Calculated properties

Within LAK ΔSCF on r2SCAN geometries, a Zn atom (with a share of the trapped electrons; neighbours O at 1.96, 2.03 and 2.26 Å; nearest metal Zn at 2.76 Å; 1.49 Å from the defect) at an O vacancy (charge 0; the missing O was bonded to 2 In and 2 Zn; nearest metals Zn at 1.5 Å, Zn at 1.9 Å, In at 1.9 Å, In at 2.4 Å and Ga at 3.5 Å) in amorphous InGaZnO4 (cooled at 270 K/ps) (remark: not checked against measurements; a learned potential made the glass) is found to have a Zn 2p XPS binding energy shift vs. the mean over Zn atoms in the defect-free film of 0.20 eV. A Zn atom (neighbours O at 1.97, 2.02 and 2.07 Å; H at 1.61 Å; nearest metal Zn at 2.90 Å; 1.61 Å from the defect) at interstitial H (charge -1; as H on metal; nearest metals Zn at 1.6 Å, Zn at 1.9 Å, In at 2.9 Å, Zn at 3.0 Å and Zn at 3.0 Å) in amorphous In-Zn oxide (In:Zn = 1:3) was studied in r2SCAN ΔSCF (remark: not checked against measurements; a learned potential made the glass; usually not the lowest form at this charge; without the cell's charged background, about 0.2 eV higher per unit of positive charge), where its Zn 2p XPS binding energy shift vs. the mean over Zn atoms in the defect-free film equals 0.31 eV. Within LAK ΔSCF on r2SCAN geometries, a Zn atom (neighbours O at 1.90, 1.90, 2.04 and 2.22 Å; nearest metal Zn at 2.88 Å; 2.04 Å from the defect) at an O vacancy (charge +2; the missing O was bonded to 1 In and 3 Zn; nearest metals Zn at 2.0 Å, In at 2.3 Å, Zn at 2.4 Å, Zn at 2.5 Å and In at 3.6 Å) in amorphous In-Ga-Zn oxide (In:Ga:Zn = 5:1:6) (remark: not checked against measurements; a learned potential made the glass; without the cell's charged background, about 0.2 eV higher per unit of positive charge) is found to have a Zn 2p XPS binding energy shift vs. the mean over Zn atoms in the defect-free film of 0.69 eV. The Cu-vacancy pair (CuZn–VO) in wurtzite zinc monoxide in P6<sub>3</sub>mc (charge +1, atom: Zn with 3 O at 1.89 to 1.90 Å, 2.4 Å from the defect) was studied in r2SCAN ΔSCF (remark: such values missed their lab check, which had only other elements), where its Zn 2p core-level shift relative to the perfect crystal equals 1.26 eV, its Zn 2p initial-state CLS vs. defect-free bulk equals 1.53 eV and its final-state relaxation contribution to the Zn 2p BE shift from the perfect-lattice value equals -0.27 eV. A Zn atom (neighbours O at 1.87, 1.97, 2.03 and 2.05 Å; nearest metal Zn at 2.76 Å) in a-InGaZnO (In:Ga:Zn = 4:2:3) (defect-free, quenched sample 2) was studied in HSE06 ΔSCF on r2SCAN geometries (remark: not checked against measurements; a learned potential made the glass), where its Zn 2p XPS binding energy shift vs. the mean over Zn atoms in the defect-free film equals 0.08 eV. Within r2SCAN ΔSCF on HSE06 geometries, a Zn atom (bonded to 3 O at 1.90 to 1.92 Å; 2.4 Å into the amorphous In3GaZn2O8 from the interface) in a stack of a-HfO<sub>2</sub>/a-In<sub>3</sub>GaZn<sub>2</sub>O<sub>8</sub> stack (remark: atoms' shifts narrowly missed their lab check; one small model of the interface) is found to have a Zn 2p chemical shift from the average binding energy in the bulk-like region of the amorphous In<sub>3</sub>GaZn<sub>2</sub>O<sub>8</sub> of 0.75 eV. A Zn atom (with a share of the trapped electrons; neighbours O at 1.99, 2.06 and 2.14 Å; nearest metal Zn at 2.50 Å; 1.78 Å from the defect) at an O vacancy (charge 0; the missing O was bonded to 1 In, 1 Ga and 2 Zn; nearest metals Zn at 1.6 Å, Ga at 1.8 Å, Zn at 1.8 Å, In at 2.9 Å and Zn at 3.4 Å) in a-InGaZnO (In:Ga:Zn = 2:1:2) was studied in r2SCAN ΔSCF (remark: not checked against measurements; a learned potential made the glass), where its Zn 2p XPS binding energy shift vs. the mean over Zn atoms in the defect-free film equals 0.06 eV. A Zn atom (neighbours O at 1.86, 2.00, 2.02 and 2.05 Å; nearest metal Zn at 3.01 Å) in amorphous indium-zinc oxide (1:1 In:Zn) (defect-free, quenched sample 1) was studied in LAK ΔSCF on r2SCAN geometries (remark: not checked against measurements; a learned potential made the glass), where its Zn 2p XPS binding energy shift vs. the mean over Zn atoms in the defect-free film equals -0.32 eV. The nearest metal to an H on metal at an O vacancy holding two H (charge 0) in amorphous In-Ga-Zn oxide (In:Ga:Zn = 1:1:2) was studied in r2SCAN ΔSCF (remark: not checked against measurements; a learned potential made the glass; some sites include a lasting rearrangement of the glass), where its highest zinc 2p binding-energy shift among the 4 sites occupied by zinc, with that element's mean in the defect-free film taken as zero equals 0.48 eV and its 1σ of the Zn 2p CLS (N = 4 sites with Zn as that atom) equals 0.46 eV. A Zn atom (neighbours O at 1.97, 1.97, 1.99 and 2.02 Å; nearest metal Zn at 2.89 Å; 3.48 Å from the defect) at an O vacancy (charge +2; the missing O was bonded to 4 Zn; nearest metals Zn at 1.9 Å, Zn at 2.0 Å, Zn at 2.1 Å, Zn at 2.5 Å and Zn at 2.9 Å) in amorphous indium-zinc oxide (1:5 In:Zn) was studied in LAK ΔSCF on r2SCAN geometries (remark: not checked against measurements; a learned potential made the glass; without the cell's charged background, about 0.2 eV higher per unit of positive charge), where its Zn 2p XPS binding energy shift vs. the mean over Zn atoms in the defect-free film equals -0.08 eV. Within HSE06 ΔSCF on r2SCAN geometries, a Zn atom (neighbours O at 1.92, 1.99 and 2.00 Å; nearest metal Zn at 2.80 Å; 3.41 Å from the defect) at an O vacancy (charge +2; the missing O was bonded to 2 In, 1 Ga and 1 Zn; nearest metals In at 2.2 Å, Ga at 2.3 Å, In at 2.3 Å, Zn at 2.9 Å and Zn at 3.4 Å) in a-InGaZnO (In:Ga:Zn = 2:1:3) (remark: not checked against measurements; a learned potential made the glass; includes a lasting rearrangement of the glass; without the cell's charged background, about 0.2 eV higher per unit of positive charge) is found to have a Zn 2p XPS binding energy shift vs. the mean over Zn atoms in the defect-free film of 0.75 eV. Within HSE06 ΔSCF on r2SCAN geometries, a Zn atom (neighbours O at 1.92, 1.96, 2.05 and 2.16 Å; nearest metal In at 3.02 Å) in a-InGaZnO (In:Ga:Zn = 2:1:1) (defect-free, quenched sample 2) (remark: not checked against measurements; a learned potential made the glass) is found to have a Zn 2p XPS binding energy shift vs. the mean over Zn atoms in the defect-free film of 0.11 eV. Within LAK ΔSCF on r2SCAN geometries, a Zn atom (with a share of the trapped electrons; neighbours O at 1.96, 2.02 and 2.09 Å; nearest metal Zn at 2.55 Å; 1.59 Å from the defect) at an O vacancy (charge 0; the missing O was bonded to 1 Ga and 3 Zn; nearest metals Zn at 1.5 Å, Zn at 1.6 Å, Zn at 1.6 Å, Ga at 2.7 Å and In at 3.5 Å) in a-InGaZnO (In:Ga:Zn = 1:2:1) (remark: not checked against measurements; a learned potential made the glass) is found to have a Zn 2p XPS binding energy shift vs. the mean over Zn atoms in the defect-free film of -0.20 eV. Within LAK ΔSCF on r2SCAN geometries, a Zn atom (neighbours O at 2.05, 2.06, 2.09 and 2.12 Å; H at 1.64 Å; nearest metal Ga at 2.81 Å; 1.64 Å from the defect) at interstitial H (charge -1; as H on metal; nearest metals Zn at 1.6 Å, Zn at 1.8 Å, Ga at 2.8 Å, Ga at 2.9 Å and Ga at 3.1 Å) in amorphous gallium-zinc oxide (1:2 Ga:Zn) (remark: not checked against measurements; a learned potential made the glass; usually not the lowest form at this charge; without the cell's charged background, about 0.2 eV higher per unit of positive charge) is found to have a Zn 2p XPS binding energy shift vs. the mean over Zn atoms in the defect-free film of -0.28 eV. Within r2SCAN ΔSCF on HSE06 geometries, a Zn atom (bonded to 5 O at 1.95 to 2.22 Å; 2.0 Å into the amorphous In3GaZn2O8 from the interface) in a stack of a-Al<sub>2</sub>O<sub>3</sub>/a-In<sub>3</sub>GaZn<sub>2</sub>O<sub>8</sub> stack (remark: atoms' shifts narrowly missed their lab check; one small model of the interface) is found to have a Zn 2p chemical shift from the average binding energy in the bulk-like region of the amorphous In<sub>3</sub>GaZn<sub>2</sub>O<sub>8</sub> of 0.62 eV. A Zn atom (bonded to 3 O at 1.84 to 1.95 Å; 1.8 Å from the defect's centre; 1.6 Å into the amorphous InGaZn4O7 from the interface) at an O vacancy with added 2 H (charge +4; 0.1 Å into the amorphous InGaZn4O7 from the interface) in a stack of amorphous Al2O3 on amorphous InGaZn4O7 was studied in HSE06 ΔSCF (remark: atoms' shifts narrowly missed their lab check; one small model of the interface; includes a wider rearrangement of the stack; the passivant doesn't stay bonded at the defect), where its Zn 2p core-level shift relative to the same atom in the defect-free structure equals 2.00 eV.